DFT results

B2 Fe3 U1 (space group P6/mmm, hexagonal) by r2SCAN => bare conduction-electron plasma energy E$_p$ 4.12 eV, minimum unscreened ħω_p over polarizations 3.20 eV, lowest plasmon excitation energy 14.23 eV, Q$_{LSP}$ (−ε′/ε″) at 633 nm 0.03, percentage of solar radiation absorbed by an opaque slab 41 %, visible light transmittance of a 10 nm film 20 %
BaGa$_2$AlGe (space group #44) by r2SCAN => bare conduction-electron plasma energy E$_p$ 4.33 eV, minimum unscreened ħω_p over polarizations 2.28 eV, lowest plasmon excitation energy 12.41 eV, percentage of solar radiation absorbed by an opaque slab 39 %, visible light transmittance of a 10 nm film 15 %, energy width ΔE of the hyperbolic window 0.00 eV
SrPtAg (space group #14) by r2SCAN => bare conduction-electron plasma energy E$_p$ 2.83 eV, minimum unscreened ħω_p over polarizations 2.45 eV, lowest plasmon excitation energy 7.61 eV, percentage of solar radiation absorbed by an opaque slab 50 %, visible light transmittance of a 10 nm film 38 %, energy width ΔE of the hyperbolic window 0.00 eV
AgZr$_2$S$_4$ (space group #227) by r2SCAN => bare conduction-electron plasma energy E$_p$ 2.70 eV, lowest plasmon excitation energy 8.39 eV, percentage of solar radiation absorbed by an opaque slab 71 %, visible light transmittance of a 10 nm film 57 %, average interband dielectric loss factor ε″ over the 800–2500 nm band 2.4
Ti$_4$MoRu$_3$ (space group #123) by r2SCAN => bare conduction-electron plasma energy E$_p$ 5.08 eV, minimum unscreened ħω_p over polarizations 4.13 eV, lowest plasmon excitation energy 10.93 eV, percentage of solar radiation absorbed by an opaque slab 41 %, visible light transmittance of a 10 nm film 13 %, energy width ΔE of the hyperbolic window 0.00 eV
LaAgIn (space group #189) by r2SCAN => bare conduction-electron plasma energy E$_p$ 2.68 eV, minimum unscreened ħω_p over polarizations 2.21 eV, lowest plasmon excitation energy 11.31 eV, Q$_{LSP}$ (−ε′/ε″) at 633 nm 0.16, percentage of solar radiation absorbed by an opaque slab 42 %, visible light transmittance of a 10 nm film 23 %
La2IrPt (space group P21/m) by r2SCAN => bare conduction-electron plasma energy E$_p$ 4.50 eV, minimum unscreened ħω_p over polarizations 4.07 eV, lowest plasmon excitation energy 11.96 eV, percentage of solar radiation absorbed by an opaque slab 46 %, visible light transmittance of a 10 nm film 17 %, energy width ΔE of the hyperbolic window 0.00 eV
CaYZn3 (space group Cmcm) by r2SCAN => bare conduction-electron plasma energy E$_p$ 4.12 eV, minimum unscreened ħω_p over polarizations 2.16 eV, lowest plasmon excitation energy 12.17 eV, Q$_{LSP}$ (−ε′/ε″) at 633 nm 1.2, percentage of solar radiation absorbed by an opaque slab 32 %, visible light transmittance of a 10 nm film 43 %
Ti$_4$Mn$_3$Pt (space group #47) by r2SCAN => bare conduction-electron plasma energy E$_p$ 3.98 eV, minimum unscreened ħω_p over polarizations 3.49 eV, lowest plasmon excitation energy 14.90 eV, percentage of solar radiation absorbed by an opaque slab 42 %, visible light transmittance of a 10 nm film 19 %, energy width ΔE of the hyperbolic window 0.00 eV
WMo$_2$NiB$_3$ (space group #63) by r2SCAN => bare conduction-electron plasma energy E$_p$ 3.96 eV, minimum unscreened ħω_p over polarizations 3.60 eV, percentage of solar radiation absorbed by an opaque slab 41 %, visible light transmittance of a 10 nm film 17 %, energy width ΔE of the hyperbolic window 0.00 eV, average interband dielectric loss factor ε″ over the 800–2500 nm band 46
Sr$_2$Ca$_6$Ru (space group #225) by r2SCAN => bare conduction-electron plasma energy E$_p$ 2.91 eV, lowest plasmon excitation energy 4.89 eV, width of the transparency window above the plasmon 0.00 eV, Q$_{LSP}$ (−ε′/ε″) at 633 nm 0.73, percentage of solar radiation absorbed by an opaque slab 38 %, visible light transmittance of a 10 nm film 49 %
Sc$_3$Ru$_2$PdIn$_3$ (space group #189) by r2SCAN => bare conduction-electron plasma energy E$_p$ 3.42 eV, minimum unscreened ħω_p over polarizations 3.17 eV, lowest plasmon excitation energy 11.29 eV, percentage of solar radiation absorbed by an opaque slab 41 %, visible light transmittance of a 10 nm film 26 %, energy width ΔE of the hyperbolic window 0.00 eV
ScHfNi$_2$ (space group #38) by r2SCAN => bare conduction-electron plasma energy E$_p$ 4.02 eV, minimum unscreened ħω_p over polarizations 3.51 eV, lowest plasmon excitation energy 14.89 eV, Q$_{LSP}$ (−ε′/ε″) at 633 nm 0.09, percentage of solar radiation absorbed by an opaque slab 41 %, visible light transmittance of a 10 nm film 24 %
Co2TiGe (space group Fm-3m) by r2SCAN => bare conduction-electron plasma energy E$_p$ 2.95 eV, percentage of solar radiation absorbed by an opaque slab 52 %, visible light transmittance of a 10 nm film 16 %, average interband dielectric loss factor ε″ over the 800–2500 nm band 8.4
Au$_5$Ga (space group #11) by r2SCAN => bare conduction-electron plasma energy E$_p$ 6.24 eV, minimum unscreened ħω_p over polarizations 5.77 eV, Q$_{LSP}$ (−ε′/ε″) at 633 nm 1.4, percentage of solar radiation absorbed by an opaque slab 23 %, visible light transmittance of a 10 nm film 34 %, energy width ΔE of the hyperbolic window 0.00 eV
Zr3PtCu2Al3 (space group P-62m) by r2SCAN => bare conduction-electron plasma energy E$_p$ 2.53 eV, minimum unscreened ħω_p over polarizations 1.97 eV, lowest plasmon excitation energy 16.27 eV, percentage of solar radiation absorbed by an opaque slab 45 %, visible light transmittance of a 10 nm film 23 %, energy width ΔE of the hyperbolic window 0.00 eV